Na3CeAc2S6 [C2/m] by r2SCAN+rVV10 → shortest Ce–S distance 2.87 angstrom, shortest Na–S distance 2.95 angstrom, shortest Ac–S distance 2.97 angstrom